{"formula": "cubic CNb", "sg": "No. 225", "case": "N bound to the Nb vacancy, N with 5 Nb in its first shell, host C relaxed away from lattice positions, Nb vacancy formation included, NH3 dissociating into dissolved N and free H2, elemental Nb reference", "xc": "PBEsol on rescaled r2SCAN geometries", "remark": "not checked against measurements; the defect's cell may have distorted, which slightly raises its energy", "solution energy without ZPE correction [eV]": 5.70, "solution energy with zero-point vibrational energy (ZPVE) evaluated at the r2SCAN level [eV]": 5.27}
{"formula": "Mo3Si", "sg": "Pm-3n", "case": "Zn on Si's site, rich limits set by the pure elements or spontaneous vacancies, ignoring other compounds", "xc": "r2SCAN meta-GGA", "remark": "not checked against measurements", "defect formation energy of dissolved Zn, Mo-rich chemical potentials, bulk Zn reference [eV]": -0.21, "defect formation energy of dissolved Zn, Si-rich chemical potentials, bulk Zn reference [eV]": 1.11}
{"formula": "PtAl2", "sg": "Fm-3m", "case": "In on Pt's site, rich limits set by the pure elements or spontaneous vacancies, ignoring other compounds", "xc": "r2SCAN meta-GGA", "remark": "not checked against measurements", "defect formation energy of dissolved In, Pt-rich chemical potentials, bulk In reference [eV]": 3.23, "defect formation energy of dissolved In, Al-rich chemical potentials, bulk In reference [eV]": 0.33}
{"formula": "hexagonal CW", "sg": "No. 187", "case": "interstitial S atom (S_i), lowest-energy site, S referenced to gas-phase S2", "xc": "RPBE on rescaled r2SCAN geometries", "remark": "not checked against measurements", "solution energy without ZPE correction [eV]": 5.44, "solution energy with zero-point vibrational energy (ZPVE) evaluated at the r2SCAN level [eV]": 5.51}